First-principles data

rhombohedral V<sub>2</sub>Mn<sub>3</sub>Ca<sub>2</sub>Ba<sub>7</sub>O<sub>20</sub> [#166] / r²SCAN+U / modulus of elasticity in shear 48 GPa / Young modulus 123 GPa
hexagonal GaZr<sub>3</sub>C<sub>2</sub> [#194] / r²SCAN / modulus of elasticity in shear 112 GPa / Young modulus 271 GPa
tetragonal SnBeAg<sub>2</sub>Se<sub>4</sub> [#121] / r²SCAN+rVV10 / modulus of elasticity in shear 17 GPa / Young modulus 47 GPa
monoclinic titanium trisulfide (TiS<sub>3</sub>) [#11] / r²SCAN+D4 / modulus of elasticity in shear 26 GPa / Young modulus 64 GPa
orthorhombic nickel arsenate / r²SCAN+U+rVV10 / modulus of elasticity in shear 78 GPa / Young modulus 200 GPa
HfNiBi [F-43m] / r²SCAN / modulus of elasticity in shear 39 GPa / Young modulus 106 GPa
ZrTe5 [Cmcm] / r²SCAN+rVV10 / modulus of elasticity in shear 12 GPa / Young modulus 31 GPa; vs measured: Young's modulus = 110 GPa (orthorhombic, single crystal, 298 K, approximate value, flexural mode, vibrating reed)
orthorhombic W<sub>2</sub>Si [#70] / r²SCAN / modulus of elasticity in shear 162 GPa / Young modulus 412 GPa
tetragonal GaRh<sub>3</sub> [#139] / r²SCAN / modulus of elasticity in shear 98 GPa / Young modulus 260 GPa
orthorhombic Ag<sub>5</sub>PtMg<sub>6</sub> [#65] / r²SCAN / modulus of elasticity in shear 32 GPa / Young modulus 85 GPa
triclinic NaSrCaSi₄O₁₀F [No. 2] / r²SCAN / modulus of elasticity in shear 39 GPa / Young modulus 99 GPa
tetragonal ordered ZnGe<sub>0.5</sub>Si<sub>0.5</sub>P<sub>2</sub> [#82] / r²SCAN+rVV10 / modulus of elasticity in shear 57 GPa / Young modulus 142 GPa
orthorhombic yttrium indium oxide / r²SCAN / modulus of elasticity in shear 63 GPa / Young modulus 169 GPa
ThOs4B4 [P42/n] / r²SCAN+rVV10 / modulus of elasticity in shear 140 GPa / Young modulus 363 GPa
rhombohedral MgFeC<sub>2</sub>O<sub>6</sub> [#148] / r²SCAN+U / modulus of elasticity in shear 54 GPa / Young modulus 142 GPa
tetragonal Nb<sub>4</sub>TaC<sub>4</sub> [#87] / r²SCAN / modulus of elasticity in shear 167 GPa / Young modulus 413 GPa